compound & symmetry & method & shear modulus [GPa] & elastic modulus (E) [GPa] \\
\hline
HgCs$_{2}$Te & #225 & r²SCAN & 7 & 17 \\
Co$_{3}$Zr$_{7}$ & #186 & r²SCAN & 32 & 89 \\